Within r2SCAN, orthorhombic C$_{2}$NiYb [Amm2] is found to have an interband part of Im ε(ω) at a photon energy of 3 eV of 11 and an interband part of Im ε(ω) at a photon energy of 5 eV of 5.0. Within r2SCAN, Y4Pd3Zn [Pmm2] is found to have an interband part of Im ε(ω) at a photon energy of 3 eV of 7.4 and an interband part of Im ε(ω) at a photon energy of 5 eV of 6.2. Sc2GeTe [R-3m] was studied in r2SCAN, where its interband part of Im ε(ω) at a photon energy of 0.5 eV equals 3.8, its interband part of Im ε(ω) at a photon energy of 0.75 eV equals 7.3, its interband part of Im ε(ω) at a photon energy of 1 eV equals 14, its interband part of Im ε(ω) at a photon energy of 1.25 eV equals 19, its interband part of Im ε(ω) at a photon energy of 1.5 eV equals 19 and its interband part of Im ε(ω) at a photon energy of 2 eV equals 14. Within r2SCAN, tetragonal LaRh$_{4}$Zn$_{8}$ [I4/mmm] is found to have an interband part of Im ε(ω) at a photon energy of 0.5 eV of 88, an interband part of Im ε(ω) at a photon energy of 0.75 eV of 65, an interband part of Im ε(ω) at a photon energy of 1 eV of 38, an interband part of Im ε(ω) at a photon energy of 1.25 eV of 26, an interband part of Im ε(ω) at a photon energy of 1.5 eV of 18 and an interband part of Im ε(ω) at a photon energy of 2 eV of 12. trigonal dihafnium nitride (Hf$_{2}$N) [P$\bar{3}$m1] was studied in r2SCAN, where its interband part of Im ε(ω) at a photon energy of 0.5 eV equals 11, its interband part of Im ε(ω) at a photon energy of 0.75 eV equals 17, its interband part of Im ε(ω) at a photon energy of 1 eV equals 21, its interband part of Im ε(ω) at a photon energy of 1.25 eV equals 19, its interband part of Im ε(ω) at a photon energy of 1.5 eV equals 13 and its interband part of Im ε(ω) at a photon energy of 2 eV equals 13. Within r2SCAN, orthorhombic Al$_{2}$GaHf$_{3}$NiPd$_{2}$ [Amm2] is found to have an interband part of Im ε(ω) at a photon energy of 3 eV of 15 and an interband part of Im ε(ω) at a photon energy of 5 eV of 9.9. Within r2SCAN, Rb2CaNpO6 [Fm-3m] is found to have an interband part of Im ε(ω) at a photon energy of 3 eV of 4.1 and an interband part of Im ε(ω) at a photon energy of 5 eV of 1.4. hexagonal InO$_{9}$W$_{3}$ [P6mm] was studied in r2SCAN+U, where its interband part of Im ε(ω) at a photon energy of 0.5 eV equals 2.2, its interband part of Im ε(ω) at a photon energy of 0.75 eV equals 0.65, its interband part of Im ε(ω) at a photon energy of 1 eV equals 0.31, its interband part of Im ε(ω) at a photon energy of 1.25 eV equals 0.16, its interband part of Im ε(ω) at a photon energy of 1.5 eV equals 0.09 and its interband part of Im ε(ω) at a photon energy of 2 eV equals 0.03. Within r2SCAN, tetragonal Cu$_{2}$InLa$_{2}$Rh$_{5}$ [P4/mbm] is found to have an interband part of Im ε(ω) at a photon energy of 3 eV of 14 and an interband part of Im ε(ω) at a photon energy of 5 eV of 9.6. CaZn2Al6 [P4/mmm] was studied in r2SCAN, where its interband part of Im ε(ω) at a photon energy of 0.5 eV equals 80, its interband part of Im ε(ω) at a photon energy of 0.75 eV equals 52, its interband part of Im ε(ω) at a photon energy of 1 eV equals 35, its interband part of Im ε(ω) at a photon energy of 1.25 eV equals 43, its interband part of Im ε(ω) at a photon energy of 1.5 eV equals 45 and its interband part of Im ε(ω) at a photon energy of 2 eV equals 37. Within r2SCAN, tetragonal Ba$_{2}$BiPd$_{3}$Sn$_{4}$ [P$\bar{4}$m2] is found to have an interband part of Im ε(ω) at a photon energy of 3 eV of 10 and an interband part of Im ε(ω) at a photon energy of 5 eV of 6.5. YSc2Mg5 [I4/mmm] was studied in r2SCAN, where its interband part of Im ε(ω) at a photon energy of 0.5 eV equals 61, its interband part of Im ε(ω) at a photon energy of 0.75 eV equals 49, its interband part of Im ε(ω) at a photon energy of 1 eV equals 32, its interband part of Im ε(ω) at a photon energy of 1.25 eV equals 24, its interband part of Im ε(ω) at a photon energy of 1.5 eV equals 19 and its interband part of Im ε(ω) at a photon energy of 2 eV equals 18. Within r2SCAN, orthorhombic La$_{3}$Rh$_{2}$Sn$_{7}$ [Cmmm] is found to have an interband part of Im ε(ω) at a photon energy of 0.5 eV of 46, an interband part of Im ε(ω) at a photon energy of 0.75 eV of 30, an interband part of Im ε(ω) at a photon energy of 1 eV of 24, an interband part of Im ε(ω) at a photon energy of 1.25 eV of 27, an interband part of Im ε(ω) at a photon energy of 1.5 eV of 25 and an interband part of Im ε(ω) at a photon energy of 2 eV of 21. Within r2SCAN, ScNiZn3 [Pm-3m] is found to have an interband part of Im ε(ω) at a photon energy of 3 eV of 10 and an interband part of Im ε(ω) at a photon energy of 5 eV of 7.7. Zr3PdS [Cmcm] was studied in r2SCAN, where its interband part of Im ε(ω) at a photon energy of 3 eV equals 11 and its interband part of Im ε(ω) at a photon energy of 5 eV equals 7.8. tetragonal AlLa$_{5}$S$_{4}$ [I4/m] was studied in r2SCAN+rVV10, where its interband part of Im ε(ω) at a photon energy of 3 eV equals 4.4 and its interband part of Im ε(ω) at a photon energy of 5 eV equals 4.5. Within r2SCAN, tetragonal AuGeSrZn$_{2}$ [I4mm] is found to have an interband part of Im ε(ω) at a photon energy of 3 eV of 17 and an interband part of Im ε(ω) at a photon energy of 5 eV of 5.9. Within r2SCAN, orthorhombic CaNi$_{5}$ [Imma] is found to have an interband part of Im ε(ω) at a photon energy of 0.5 eV of 54, an interband part of Im ε(ω) at a photon energy of 0.75 eV of 40, an interband part of Im ε(ω) at a photon energy of 1 eV of 42, an interband part of Im ε(ω) at a photon energy of 1.25 eV of 28, an interband part of Im ε(ω) at a photon energy of 1.5 eV of 26 and an interband part of Im ε(ω) at a photon energy of 2 eV of 19. Within r2SCAN, monoclinic Ge$_{4}$PtRh [C2/c] is found to have an interband part of Im ε(ω) at a photon energy of 0.5 eV of 45, an interband part of Im ε(ω) at a photon energy of 0.75 eV of 40, an interband part of Im ε(ω) at a photon energy of 1 eV of 31, an interband part of Im ε(ω) at a photon energy of 1.25 eV of 26, an interband part of Im ε(ω) at a photon energy of 1.5 eV of 23 and an interband part of Im ε(ω) at a photon energy of 2 eV of 23. tetragonal CuP$_{2}$Sn [I$\bar{4}$2d] was studied in r2SCAN, where its interband part of Im ε(ω) at a photon energy of 0.5 eV equals 14, its interband part of Im ε(ω) at a photon energy of 0.75 eV equals 23, its interband part of Im ε(ω) at a photon energy of 1 eV equals 13, its interband part of Im ε(ω) at a photon energy of 1.25 eV equals 8.2, its interband part of Im ε(ω) at a photon energy of 1.5 eV equals 4.9 and its interband part of Im ε(ω) at a photon energy of 2 eV equals 2.5. Within r2SCAN, tetragonal AlHf$_{2}$Ir$_{2}$Ni$_{2}$Zn [P$\bar{4}$m2] is found to have an interband part of Im ε(ω) at a photon energy of 3 eV of 12 and an interband part of Im ε(ω) at a photon energy of 5 eV of 14. Within r2SCAN, tetragonal AlLaPd$_{2}$Sn [P4/nmm] is found to have an interband part of Im ε(ω) at a photon energy of 3 eV of 7.7 and an interband part of Im ε(ω) at a photon energy of 5 eV of 7.5. ZrPdZnIn [F-43m] was studied in r2SCAN, where its interband part of Im ε(ω) at a photon energy of 0.5 eV equals 0.67, its interband part of Im ε(ω) at a photon energy of 0.75 eV equals 3.0, its interband part of Im ε(ω) at a photon energy of 1 eV equals 15, its interband part of Im ε(ω) at a photon energy of 1.25 eV equals 20, its interband part of Im ε(ω) at a photon energy of 1.5 eV equals 26 and its interband part of Im ε(ω) at a photon energy of 2 eV equals 15. Zr3Rh2 [P4/mmm] was studied in r2SCAN, where its interband part of Im ε(ω) at a photon energy of 3 eV equals 13 and its interband part of Im ε(ω) at a photon energy of 5 eV equals 11. tetragonal NbRuTa$_{6}$ [I4/mmm] was studied in r2SCAN, where its interband part of Im ε(ω) at a photon energy of 3 eV equals 19 and its interband part of Im ε(ω) at a photon energy of 5 eV equals 15. rhombohedral Ca$_{2}$MgN [R$\bar{3}$m] was studied in r2SCAN, where its interband part of Im ε(ω) at a photon energy of 3 eV equals 5.9 and its interband part of Im ε(ω) at a photon energy of 5 eV equals 2.1. Cu5Au5Zn2 [C2/m] was studied in r2SCAN, where its interband part of Im ε(ω) at a photon energy of 0.5 eV equals 105, its interband part of Im ε(ω) at a photon energy of 0.75 eV equals 46, its interband part of Im ε(ω) at a photon energy of 1 eV equals 23, its interband part of Im ε(ω) at a photon energy of 1.25 eV equals 12, its interband part of Im ε(ω) at a photon energy of 1.5 eV equals 7.1 and its interband part of Im ε(ω) at a photon energy of 2 eV equals 5.5. tetragonal InLaOSr$_{2}$ [P4/mmm] was studied in r2SCAN+rVV10, where its interband part of Im ε(ω) at a photon energy of 0.5 eV equals 23, its interband part of Im ε(ω) at a photon energy of 0.75 eV equals 17, its interband part of Im ε(ω) at a photon energy of 1 eV equals 17, its interband part of Im ε(ω) at a photon energy of 1.25 eV equals 18, its interband part of Im ε(ω) at a photon energy of 1.5 eV equals 21 and its interband part of Im ε(ω) at a photon energy of 2 eV equals 15. tetragonal La$_{5}$RhSe$_{4}$ [I4/mmm] was studied in r2SCAN+rVV10, where its interband part of Im ε(ω) at a photon energy of 3 eV equals 6.0 and its interband part of Im ε(ω) at a photon energy of 5 eV equals 8.4. Within r2SCAN, monoclinic CHf$_{4}$O [P2$_{1}$/c] is found to have an interband part of Im ε(ω) at a photon energy of 0.5 eV of 43, an interband part of Im ε(ω) at a photon energy of 0.75 eV of 31, an interband part of Im ε(ω) at a photon energy of 1 eV of 28, an interband part of Im ε(ω) at a photon energy of 1.25 eV of 25, an interband part of Im ε(ω) at a photon energy of 1.5 eV of 21 and an interband part of Im ε(ω) at a photon energy of 2 eV of 13. tetragonal Pd$_{6}$TiY [P4/mmm] was studied in r2SCAN, where its interband part of Im ε(ω) at a photon energy of 3 eV equals 27 and its interband part of Im ε(ω) at a photon energy of 5 eV equals 7.4. Within r2SCAN+rVV10, monoclinic Sb$_{2}$Sr [P2$_{1}$/m] is found to have an interband part of Im ε(ω) at a photon energy of 0.5 eV of 10, an interband part of Im ε(ω) at a photon energy of 0.75 eV of 8.7, an interband part of Im ε(ω) at a photon energy of 1 eV of 13, an interband part of Im ε(ω) at a photon energy of 1.25 eV of 21, an interband part of Im ε(ω) at a photon energy of 1.5 eV of 20 and an interband part of Im ε(ω) at a photon energy of 2 eV of 17.